Computed values

DFT (PBEsol) predicts that Al3 Ga2 Mg2(110) (space group C2/m, #12) (11.2-Å-thick slab) has a WF of 3.72 eV.
HSE06 hybrid DFT gives Al substituting for As (next to 3 Pd and 6 Y) in YPdAs (space group P31m) (1 in 9) a calculated HOMO-LUMO gap of 0.000 eV.
DFT-LDA predicts that Al3 Co1 Sn2 Y3(10-10) (space group P-62m, #189) (18.6-Å-thick slab) has a density of electronic states g(E) within roughly 0.2 eV on either side of the Fermi level of 0.427 states/eV per atom.
MACE-MPA-0 (machine-learned potential) predicts that Ta substituting for Mo (site 2 of 2) in TiMoC (space group R3m) (1 in 8) has a substitution energy E_sub of -0.62 eV.
DFT (PBEsol) gives a substitutional lead impurity at the titanium site in Te1 Ti2 (space group I4/mmm, #139) (substituted fraction x = 1/18) a density of electronic states g(E) within roughly 0.4 eV on either side of the Fermi level of 0.939 states/eV per atom.
HSE06 hybrid DFT predicts that a (10-10)-oriented film of Gd1 Pd1 Sb1 (ca. 8 Å thick, outermost palladium exchanged for gold) has a density of electronic states g(E) within roughly 0.2 eV on either side of the Fermi level of 0.173 states/eV per atom, a spin polarisation in the vicinity of the Fermi level of -3.29 % and a maximum spin magnetic moment on a single atom of 7.180 Bohr magnetons.
r2SCAN+D3(BJ) gives a 2D sheet of Mo1 O6 Te1 Zn1 (space group P21212, #18) (layer count 1) an EA of 4.75 eV.
SevenNet-l3i5 (machine-learned potential) gives Ca2 Cu3 O5 (space group Cmmm, #65) (remark: without LO-TO splitting) a top zone-centre optical mode of 550 cm-1.
HSE06 hybrid DFT gives a neutral tantalum vacancy in Nb1 Ru6 Ta2 Ti3 (space group I4/mmm, #139) (supercell of 24 atoms) a density of electronic states g(E) within roughly 0.4 eV on either side of the Fermi level of 0.250 states/eV per atom.
HSE06 hybrid DFT gives the (010) surface of Sc2Te3 (space group P21/m) (4.1 Å film) a VBM depth below vacuum of 6.15 eV.
r2SCAN meta-GGA predicts that As6 B1 Ga5 (space group Pm, #6) has a lowest photon energy hν with α ≥ 10 μm⁻¹ of 2.207 eV, a R at 589 nm of 36.66 %, an optical constant n at 589 nm of 4.037, an extinction coefficient κ (λ = 589 nm) of 0.352, an optical constant n at 193 nm of 1.385 and an extinction coefficient κ (λ = 193 nm) of 2.786.
HSE06 hybrid DFT predicts that a substitutional antimony impurity at the tin site in Ge1 Si4 Sn1 (space group I-4m2, #119) (substituted fraction x = 1/5) (remark: doubtful: it includes the strain energy of another functional's geometry) has a substitution energy E_sub of 0.73 eV.